Computed values

compound; space group; system; method; formation energy [eV/atom]; expt.
wurtzite zinc monoxide; P6_3mc, hexagonal; -; HSE06; -1.54; formation enthalpy -350.46 kJ/mol (single crystal, 298.15 K, calorimetry)
Au2 Sb2 Se1 Te1; Cc, monoclinic; -; r²SCAN+rVV10; -0.14; -
B3 Nb1 W2; Cmcm, orthorhombic; -; r²SCAN+D4; -0.58; -
Zr2O3 (dizirconium trioxide); P4_2/nmc, tetragonal; -; r²SCAN; -3.39; -
Cr3 N1; C222_1, orthorhombic; -; r²SCAN; -0.27; -
rhombohedral nickel(III) fluoride; R-3c, rhombohedral; -; r²SCAN; -1.94; -
Al1 B1 Li2 Te4; Pc, monoclinic; -; B3LYP; -0.64; -
Cd1 Ce2 N2 Se2; P4_2/nmc, tetragonal; -; r²SCAN; -1.56; -
B6 C6 Na5; P-31m, trigonal; -; r²SCAN; -0.09; -
TiV2C3; C2/m; -; r²SCAN; -0.69; -
Ca1 Pd1 Si3; I4mm, tetragonal; -; r²SCAN; -0.52; -
GaGeCN; P3m1; -; HSE06; -0.06; -
Li1 Te2; I4/mmm, tetragonal; -; vdW-DF3-opt2; -0.41; -
CuAg2In7; I4/mmm; no spin; r²SCAN; -0.01; -
La1 Li1 Mg2; P4/nmm, tetragonal; -; r²SCAN; -0.10; -
Fe3 K1 Nb1 O12 Ti3; R3, rhombohedral; -; r²SCAN+U; -2.61; -